PBEsol run on RhSn2 [I4/mcm], Bi substituting for Sn, 1 in 16 finished: N(E) within ~0.4 eV of EF = 0.391 states/eV per atom
r2SCAN run on La4SnSe3 [I4/mmm], Ti substituting for Sn, 1 in 4 (remark: doubtful: the run may have ended in a false, metastable or unconverged electronic or spin state) finished: unit-cell edge length a = 6.214 angstrom, unit-cell edge length c = 12.47 angstrom, mean dopant–neighbour distance over the 6 closest atoms = 3.015 angstrom, lattice volume change on a per-atom basis = -1.222 %